## 1T-TaTe2 in P-3m1, 2D sheet, 4L
r2SCAN+D3(BJ) results
avg. NN distance rNN: 2.788 Å
separation of the outermost nuclei along the surface normal: 24.32 Å
mean interlayer d-spacing: 6.904 Å

## Pd3Sn2S2 in I213, Te substituting for S, 1 in 8
BEEF-vdW results
ΔE_sub: 0.45 eV

## HfTaSe in P4/nmm, V_{Hf} (q = 0) defect, 24-atom supercell, elemental reference states
SevenNet-0 (machine-learned potential) results
remark: doubtful: it includes the strain energy of another functional's geometry
formation energy: 1.75 eV

## AuGaSe2 in P42/m, Au_{Se} (q = 0) defect, 32-atom supercell, elemental reference states
PBEsol results
formation energy: 2.18 eV